Simulation summary

At the hybrid DFT (HSE06) level, FrH2I in Pmmn shows a calculated band gap of 5.28 eV.
According to r2SCAN+rVV10, Cs2Pd2Au in R-3m, No. 166 has a magnetisation of 0.015 T and a spin polarisation at Fermi level of 16 %.
According to DFT (r2SCAN), ZrRh5In4 in P4/mmm has a volume of 16.7 Å³ per atom.
According to DFT (r2SCAN), Sc2(HPO3)3 in P63/m has a hole mass (in the ab plane) of 33 m_e and a hole mass (along c) of 12 m_e.
According to DFT (r2SCAN), Ba5Mg4Zn4 in I4/m has an elastic constant (C11) of 35.0 GPa, an elastic constant (C12) of 17.9 GPa, an elastic constant (C13) of 14.7 GPa, an elastic constant (C33) of 44.4 GPa, an elastic constant (C44) of 13.9 GPa and an elastic constant (C66) of 15.4 GPa.
At the DFT (r2SCAN) level, WRh2Pd in Pmmn shows a mean interband ε2 from 800 to 2500 nm of 52.
At the DFT (r2SCAN) level, La2InRhO6 in P21/c shows an electrons per atom (filled shells, La 5d) of 1.1, a band centre from the valence band top (filled shells, La 5d) of -3.83 eV, an electrons per atom (filled shells, La 4f) of 0.2, a band centre from the valence band top (filled shells, La 4f) of -2.85 eV, an electrons per atom (filled shells, In 5s) of 0.5 and a band centre from the valence band top (filled shells, In 5s) of -6.52 eV.
At the DFT (r2SCAN) level, La4In in P2_1/c, No. 14 (remark: metallic, and in good metals electrons carry most of the heat) shows a bulk over shear modulus of 3.96, a longitudinal sound speed of 2.60 km/s, a transverse sound speed of 1.13 km/s, a mean sound speed of 1.28 km/s, a Debye temperature of 118 K and a minimum lattice thermal conductivity of 0.26 W/(m K).
According to DFT (r2SCAN), La5AlSi2O13 in Pm has a bulk over shear modulus of 2.31, a longitudinal sound speed of 6.09 km/s, a transverse sound speed of 3.19 km/s, a mean sound speed of 3.57 km/s, a Debye temperature of 439 K and a minimum lattice thermal conductivity of 1.2 W/(m K).
At the r2SCAN+U level, LiVF4 in P2_1/c, No. 14 shows a hole mass (along c) of 6.4 m_e and a hole mass (along b) of 6.7 m_e.
At the DFT (r2SCAN) level, ScHf5N5 in C2/m, No. 12 shows a unscreened plasma energy of free electrons of 4.12 eV, a least unscreened plasma energy over polarisations of 3.82 eV, a lowest plasmon of 18.55 eV, a plasmonic quality −ε1/ε2 at 633 nm of 0.36, a sunlight absorbed by an opaque piece of 41 % and a daylight through a 10 nm film of 32 %.
At the DFT (r2SCAN) level, LiSi2As3 in Cc, No. 9 shows a nearest neighbours (Si–As) of 2.30 Å and a nearest neighbours (Li–As) of 2.44 Å.